| Compound | Space group | Case | Method | Computed band gap [eV] | lab value |
|---|---|---|---|---|---|
| chalcopyrite CdSiAs2 | I-42d | at 1 GPa | SCAN+rVV10 | 1.15 | CdSiAs2 (chalcopyrite, I-42d) at ambient pressure: band gap 1.55 eV (at Γ) |
| BiMg2KRbSb | #38 | - | DFT (PBEsol) | 0.77 | - |
| Hg4Sr2Ba | #71 | (001) biaxial strain, ε = -3% | MS-B86bl | 0.00 | - |
| SnWS2Se2 | #160 | at 1.5 GPa | MS1 | 0.00 | - |
| LaNiGa3 | I4mm | +1.5% uniaxial strain along [001], other dimensions held | mBEEF | 0.00 | - |
| InLaS2 | #166 | (0001) biaxial strain, ε = +3% | evGW0@r2SCAN | 2.45 | - |
| MgSr2Te3 | #164 | P-3m1 site ordering, fraction of unlike pairs = 17% | DFT-LDA | 1.17 | - |
| ZnNaCsS2 | #15 | uniaxial strain ∥ [100]: +3%, transverse dimensions constant | vdW-DF2 | 2.37 | - |
| PbGe2SeTe2 | #139 | - | HLE17 | 0.94 | - |
| AlCoW2Nb4 | #166 | - | hybrid DFT (HSE06) | 0.00 | - |
| chalcopyrite ZnSiAs2 | #122 | uniaxial strain ∥ [001]: +3.6%, transverse dimensions constant | hybrid DFT (HSE06) | 1.80 | unstrained ZnSiAs2 (chalcopyrite, I-42d): band gap 1.7 eV (300 K, direct) |
| LaPd2Al2 | P4/nmm | +0.5% biaxial strain in the (001) plane | DFT (PBEsol) | 0.00 | - |
| Ge2SeTe | Pmn21 | +2.4% biaxial strain in the (010) plane, other dimensions held | rev-vdW-DF2 | 0.55 | - |
| TiTa3 | Fm-3m | - | sX-LDA | 0.00 | - |
| CaSe | P63/mmc | - | hybrid DFT (HSE06) | 2.51 | CaSe (NaCl type, Fm-3m): band gap 3.85 eV (single crystal, 2 K, indirect, X conduction band to Gamma valence band) |
| PdHfSi | #62 | (001) biaxial strain, ε = -1.5% | HSE03 | 0.00 | - |